Task: estimate the DFT-r2SCAN result for Ga4Ir5Ru (space group P4/mmm, tetragonal).
Answer: elastic stiffness C11 474 GPa, elastic stiffness C12 115 GPa, elastic stiffness C13 217 GPa, elastic stiffness C33 311 GPa, elastic stiffness C44 99.4 GPa and elastic stiffness C66 102 GPa

Task: estimate the DFT-r2SCAN result for TiHf3Sb2P2 (space group P3m1, trigonal).
Answer: number of electrons in occupied 5d states per Hf atom 3.2, mean energy of the filled hafnium 5d states measured from the Fermi level -3.13 eV, number of electrons in occupied 3d states per Ti atom 3.0, mean energy of the filled titanium 3d states measured from the Fermi level -2.20 eV, number of electrons in occupied 5s states per Sb atom 1.5 and mean energy of the filled antimony 5s states measured from the Fermi level -9.90 eV